Calculated properties

[HSE06 hybrid DFT] monoclinic ZrO2 in P21/c, Ga on Zr's site next to Si on Zr's site, charge 0, spin 1/2, about C1 symmetry, nucleus: Zr with 7 O at 2.06 to 2.22 Å, 2.22 Å from the atom with the most spin (remark: a lower, rearranged state exists; the isotropic part is numerically unsure by about 3 MHz; the isotropic part lacks core polarization): principal ⁹¹Zr hyperfine value (smallest in size) = 10.3 MHz, principal ⁹¹Zr hyperfine value (middle in size) = 10.9 MHz, principal ⁹¹Zr hyperfine value (largest in size) = 12.8 MHz
[HSE06 hybrid DFT] wurtzite AlN, Zr-vacancy pair (Zr_Al–V_Al), charge -1, spin 1/2, about C1 symmetry, nucleus: Zr with 5 N at 1.93 to 2.52 Å, part of the defect, 4.27 Å from the atom with the most spin (remark: the isotropic part is numerically unsure by about 3 MHz; the isotropic part lacks core polarization): principal ⁹¹Zr hyperfine value (smallest in size) = -0.11 MHz, principal ⁹¹Zr hyperfine value (middle in size) = 0.20 MHz, principal ⁹¹Zr hyperfine value (largest in size) = 0.44 MHz
[HSE06 hybrid DFT] HfO2 in Pca21, Sc on Hf's site next to Zr on Hf's site, charge 0, spin 1/2, about C1 symmetry, nucleus: Zr with 7 O at 2.02 to 2.29 Å, part of the defect, 3.73 Å from the atom with the most spin (remark: the isotropic part is numerically unsure by about 3 MHz; the electron may be partly the host's own; the isotropic part lacks core polarization): principal ⁹¹Zr hyperfine value (smallest in size) = 0.40 MHz, principal ⁹¹Zr hyperfine value (middle in size) = 0.79 MHz, principal ⁹¹Zr hyperfine value (largest in size) = 0.89 MHz
[HSE06 hybrid DFT] ZrHfO4 in Pc, #7, Ga-H pair (Ga_Hf–H_i), polar orthorhombic phase, Hf and Zr in alternate (001) planes, charge -1, spin 1/2, about C1 symmetry, nucleus: Zr with 7 O at 2.03 to 2.28 Å, 3.28 Å from the atom with the most spin (remark: this charge is never the stable one; the isotropic part is numerically unsure by about 3 MHz; the isotropic part lacks core polarization): principal ⁹¹Zr hyperfine value (smallest in size) = -2.04 MHz, principal ⁹¹Zr hyperfine value (middle in size) = -2.54 MHz, principal ⁹¹Zr hyperfine value (largest in size) = -3.68 MHz